DFT results

## Rb2Ac2NpS6 (C2/m, monoclinic)
r2SCAN+rVV10 results
5f orbital population per Np atom (occupied states): 3.9
neptunium 5f band centre (filled states only, valence band top at zero): -0.63 eV
3p orbital population per S atom (occupied states): 4.7
sulfur 3p band centre (filled states only, valence band top at zero): -1.65 eV

## Hf6Sn2P (P-62m, hexagonal)
r2SCAN results
5d orbital population per Hf atom (occupied states): 3.1
Hf 5d-band center vs. E_F (occupied states): -2.11 eV
5s orbital population per Sn atom (occupied states): 1.2
Sn 5s-band center vs. E_F (occupied states): -8.42 eV
5p orbital population per Sn atom (occupied states): 3.0
Sn 5p-band center vs. E_F (occupied states): -3.17 eV

## K3Sm2HoO6 (C2/m, monoclinic)
r2SCAN results
3p orbital population per K atom (occupied states): 6.0
potassium 3p band centre (filled states only, valence band top at zero): -12.19 eV
5d orbital population per Sm atom (occupied states): 1.3
samarium 5d band centre (filled states only, valence band top at zero): -1.56 eV
5d orbital population per Ho atom (occupied states): 1.2
holmium 5d band centre (filled states only, valence band top at zero): -1.52 eV

## Ti5ZnIn2 (I4/mmm)
r2SCAN results
3d orbital population per Ti atom (occupied states): 3.0
Ti 3d-band center vs. E_F (occupied states): -1.23 eV
3d orbital population per Zn atom (occupied states): 9.9
Zn 3d-band center vs. E_F (occupied states): -6.89 eV
5s orbital population per In atom (occupied states): 1.1
In 5s-band center vs. E_F (occupied states): -6.33 eV

## Ba2RhGa7 (P-4m2, tetragonal)
r2SCAN results
4p orbital population per Ga atom (occupied states): 2.3
Ga 4p-band center vs. E_F (occupied states): -3.17 eV

## CsNaZrSe3 (Cmcm, orthorhombic)
r2SCAN+rVV10 results
5p orbital population per Cs atom (occupied states): 6.0
cesium 5p band centre (filled states only, valence band top at zero): -7.86 eV
4d orbital population per Zr atom (occupied states): 2.7
4p orbital population per Se atom (occupied states): 4.9
selenium 4p band centre (filled states only, valence band top at zero): -1.54 eV

## Rb4AsH (C2/c)
r2SCAN+rVV10 results
4p orbital population per Rb atom (occupied states): 6.0
rubidium 4p band centre (filled states only, valence band top at zero): -12.32 eV
4s orbital population per As atom (occupied states): 1.8
arsenic 4s band centre (filled states only, valence band top at zero): -8.46 eV
4p orbital population per As atom (occupied states): 4.7
arsenic 4p band centre (filled states only, valence band top at zero): -0.35 eV

## CaHfRu6B4 (Pmmm, orthorhombic)
r2SCAN results
5d orbital population per Hf atom (occupied states): 2.7
Hf 5d-band center vs. E_F (occupied states): -2.57 eV
4d orbital population per Ru atom (occupied states): 7.3
Ru 4d-band center vs. E_F (occupied states): -2.76 eV
2p orbital population per B atom (occupied states): 2.4
B 2p-band center vs. E_F (occupied states): -3.93 eV

## Zr3CS3 (P21/m)
r2SCAN results
4d orbital population per Zr atom (occupied states): 2.8
2p orbital population per C atom (occupied states): 3.3
C 2p-band center vs. E_F (occupied states): -3.49 eV
3p orbital population per S atom (occupied states): 4.6
S 3p-band center vs. E_F (occupied states): -3.88 eV

## Pt2InSn (P-6m2)
r2SCAN results
5d orbital population per Pt atom (occupied states): 9.0
Pt 5d-band center vs. E_F (occupied states): -3.53 eV
5s orbital population per In atom (occupied states): 1.2
In 5s-band center vs. E_F (occupied states): -5.79 eV
5p orbital population per In atom (occupied states): 1.9
In 5p-band center vs. E_F (occupied states): -3.69 eV

## LaAgInGa2 (I-4m2, tetragonal)
r2SCAN results
4p orbital population per Ga atom (occupied states): 2.3
Ga 4p-band center vs. E_F (occupied states): -2.83 eV

## ScAm2TaO7 (Imma)
r2SCAN results
5d orbital population per Ta atom (occupied states): 2.3
tantalum 5d band centre (filled states only, valence band top at zero): -6.10 eV
2p orbital population per O atom (occupied states): 4.9
oxygen 2p band centre (filled states only, valence band top at zero): -4.44 eV

## LiIrSb (P4/nmm, tetragonal)
r2SCAN results
5d orbital population per Ir atom (occupied states): 8.2
Ir 5d-band center vs. E_F (occupied states): -3.21 eV
5s orbital population per Sb atom (occupied states): 1.6
Sb 5s-band center vs. E_F (occupied states): -10.13 eV
5p orbital population per Sb atom (occupied states): 3.6
Sb 5p-band center vs. E_F (occupied states): -3.97 eV

## C7H13Cl2Mo2NO6 (P-1, triclinic)
r2SCAN+rVV10 results
2p orbital population per C atom (occupied states): 2.7
carbon 2p band centre (filled states only, valence band top at zero): -5.40 eV
2p orbital population per O atom (occupied states): 4.6
oxygen 2p band centre (filled states only, valence band top at zero): -4.08 eV
3p orbital population per Cl atom (occupied states): 5.5
chlorine 3p band centre (filled states only, valence band top at zero): -2.28 eV

## Ti2FeNiSb2 (R3m)
r2SCAN results
5s orbital population per Sb atom (occupied states): 1.5
antimony 5s band centre (filled states only, valence band top at zero): -10.10 eV
5p orbital population per Sb atom (occupied states): 3.8
antimony 5p band centre (filled states only, valence band top at zero): -3.59 eV

## Sr3SiH2 (Cmcm)
r2SCAN+rVV10 results
3p orbital population per Si atom (occupied states): 4.3
silicon 3p band centre (filled states only, valence band top at zero): -0.58 eV
1s orbital population per H atom (occupied states): 1.6
hydrogen 1s band centre (filled states only, valence band top at zero): -3.50 eV

## Ca3Pt4Ga2 (C2/m)
r2SCAN results
5d orbital population per Pt atom (occupied states): 9.2
Pt 5d-band center vs. E_F (occupied states): -3.29 eV
4s orbital population per Ga atom (occupied states): 1.4
Ga 4s-band center vs. E_F (occupied states): -6.78 eV
4p orbital population per Ga atom (occupied states): 2.5
Ga 4p-band center vs. E_F (occupied states): -3.23 eV

## Sr7GeN6 (Pbcn)
r2SCAN results
4s orbital population per Ge atom (occupied states): 1.0
germanium 4s band centre (filled states only, valence band top at zero): -9.26 eV
4p orbital population per Ge atom (occupied states): 1.2
germanium 4p band centre (filled states only, valence band top at zero): -2.96 eV
2p orbital population per N atom (occupied states): 4.7
nitrogen 2p band centre (filled states only, valence band top at zero): -1.00 eV

## RbBiCu2F8 (I422, tetragonal)
r2SCAN+U results
4p orbital population per Rb atom (occupied states): 6.0
rubidium 4p band centre (filled states only, valence band top at zero): -7.18 eV
6s orbital population per Bi atom (occupied states): 1.9
bismuth 6s band centre (filled states only, valence band top at zero): -6.97 eV
6p orbital population per Bi atom (occupied states): 0.9
bismuth 6p band centre (filled states only, valence band top at zero): -3.98 eV

## Tl3BiSb2Te6 (C2/m, monoclinic)
r2SCAN+rVV10 results
5s orbital population per Sb atom (occupied states): 1.9
antimony 5s band centre (filled states only, valence band top at zero): -8.96 eV
5p orbital population per Sb atom (occupied states): 2.7
5s orbital population per Te atom (occupied states): 1.8
tellurium 5s band centre (filled states only, valence band top at zero): -11.20 eV
5p orbital population per Te atom (occupied states): 4.3

## Sn2GeSe3 (Immm, orthorhombic)
r2SCAN+rVV10 results
4p orbital population per Se atom (occupied states): 4.4
Se 4p-band center vs. E_F (occupied states): -3.75 eV

## BaSr2Hf2O7 (I4/mmm)
r2SCAN results
5p orbital population per Ba atom (occupied states): 5.9
barium 5p band centre (filled states only, valence band top at zero): -10.70 eV
5d orbital population per Hf atom (occupied states): 1.8
hafnium 5d band centre (filled states only, valence band top at zero): -2.81 eV
2p orbital population per O atom (occupied states): 5.1
oxygen 2p band centre (filled states only, valence band top at zero): -1.67 eV

## NiRh3Ge (Cmcm, orthorhombic)
r2SCAN results
4p orbital population per Ge atom (occupied states): 2.8
Ge 4p-band center vs. E_F (occupied states): -4.80 eV

## Pb2TiF8 (C2/m, monoclinic)
r2SCAN results
6s orbital population per Pb atom (occupied states): 1.9
lead 6s band centre (filled states only, valence band top at zero): -4.13 eV
6p orbital population per Pb atom (occupied states): 0.6
lead 6p band centre (filled states only, valence band top at zero): -3.34 eV
3d orbital population per Ti atom (occupied states): 1.7
titanium 3d band centre (filled states only, valence band top at zero): -4.19 eV

## ThIr2Si2 (P4/nmm, tetragonal)
r2SCAN results
6d orbital population per Th atom (occupied states): 2.8
Th 6d-band center vs. E_F (occupied states): -3.18 eV
5f orbital population per Th atom (occupied states): 0.6
Th 5f-band center vs. E_F (occupied states): -2.25 eV
5d orbital population per Ir atom (occupied states): 8.0
Ir 5d-band center vs. E_F (occupied states): -3.54 eV

## CaMnC (P4/nmm, tetragonal)
r2SCAN+rVV10 results
3d orbital population per Mn atom (occupied states): 5.8
Mn 3d-band center vs. E_F (occupied states): -2.85 eV
2p orbital population per C atom (occupied states): 3.7
C 2p-band center vs. E_F (occupied states): -4.03 eV

## SbAs (R3m)
r2SCAN+rVV10 results
4p orbital population per As atom (occupied states): 3.4
As 4p-band center vs. E_F (occupied states): -3.75 eV

## Sr2ScWO6 (R-3, rhombohedral)
r2SCAN+U results
3d orbital population per Sc atom (occupied states): 1.3
scandium 3d band centre (filled states only, valence band top at zero): -4.95 eV
5d orbital population per W atom (occupied states): 3.2
tungsten 5d band centre (filled states only, valence band top at zero): -5.63 eV
2p orbital population per O atom (occupied states): 5.1
oxygen 2p band centre (filled states only, valence band top at zero): -4.42 eV

## C5H4ClN3O2 (Pnma, orthorhombic)
r2SCAN+rVV10 results
2p orbital population per C atom (occupied states): 2.5
carbon 2p band centre (filled states only, valence band top at zero): -5.12 eV
1s orbital population per H atom (occupied states): 0.6
hydrogen 1s band centre (filled states only, valence band top at zero): -6.55 eV
2p orbital population per O atom (occupied states): 4.4
oxygen 2p band centre (filled states only, valence band top at zero): -3.32 eV

## CuAg4Au5 (P4/mmm, tetragonal)
r2SCAN results
3d orbital population per Cu atom (occupied states): 9.8
Cu 3d-band center vs. E_F (occupied states): -2.52 eV
4d orbital population per Ag atom (occupied states): 9.9
Ag 4d-band center vs. E_F (occupied states): -4.66 eV
5d orbital population per Au atom (occupied states): 9.8
Au 5d-band center vs. E_F (occupied states): -4.47 eV

## ordered Y3PTe0.5Se1.5 (C2/m, monoclinic)
r2SCAN results
4d orbital population per Y atom (occupied states): 2.1
3p orbital population per P atom (occupied states): 3.9
P 3p-band center vs. E_F (occupied states): -3.59 eV
5s orbital population per Te atom (occupied states): 1.6
Te 5s-band center vs. E_F (occupied states): -12.95 eV
5p orbital population per Te atom (occupied states): 4.5

## K2Ag2TeSe4 (C2/m, monoclinic)
r2SCAN+rVV10 results
5p orbital population per Te atom (occupied states): 3.1
4p orbital population per Se atom (occupied states): 4.8
Se 4p-band center vs. E_F (occupied states): -2.62 eV